Calculated properties

MACE-MPA-0 (machine-learned potential) run on monoclinic Ga4CdZnO8 in C2/m finished: volume = 11.3 Å³/atom
MACE-MPA-0+D3(BJ) (machine-learned potential) run on rhombohedral AlCdSbSe in R3m, -2% biaxial strain in the (0001) plane finished: energy relative to the unstrained cell = 6.386 meV/atom, mean in-plane stress, positive in tension = -1.843 GPa
rev-vdW-DF2 run on triclinic In4AlP4Sb in P1 finished: hole mass (harmonic mean over directions) = 0.119 m_e
r²SCAN run on rhombohedral SrKSCl in R3m finished: mean electron mass = 0.40 m_e
r²SCAN run on AgHg2InS4 in I-42m finished: lowest optical phonon at the zone centre (negative if imaginary) = 25.14 cm⁻¹
r2SCAN+SOC run on monoclinic Ga3Mg6Si2Ge in C2 finished: volume = 19.3 Å³/atom
PBEsol run on VFe4AlSn2 in R-3m finished: elastic constant C33 = 335.6 GPa, elastic constant C44 = 101.9 GPa, Poisson's ratio (Hill average) = 0.285, longitudinal speed of sound in a polycrystal = 6.290 km/s, transverse speed of sound in a polycrystal = 3.447 km/s, elastic Debye temperature = 488.9 K
r²SCAN run on NbVO5 in Ama2 (remark: doubtful: the cells may differ in a second way, such as a distortion that only some of them made, so their differences needn't come from the stated change) finished: highest zone-centre vibration of the computed cell = 1053 cm⁻¹
MACE-MPA-0 (machine-learned potential) run on tetragonal TaLuO4 in I-4m2 (remark: doubtful: the cell is unstable against strain in DFT) finished: bulk modulus = 170 GPa
HSE06 run on InAlTe2 in Cm finished: calculated smallest direct gap = 0.792 eV
r2SCAN0 run on trigonal Mg2Cd4Se5Te in P3m1, at 0.5 GPa finished: volume = 28.5 Å³/atom
r²SCAN run on tetragonal Li4Rb2KCsTe4 in I4mm, +1.5% biaxial strain in the (001) plane, other dimensions held finished: static permittivity = 8.8